DFT results

RPBE run on ZrPd4Au4 [I4/mmm, tetragonal], (301) surface (remark: on (301), S next to Pd and Zr, H to Au, Pd and Zr) finished: RPBE dissociative adsorption energy of H2S (adjacent fragments) = -1.18 eV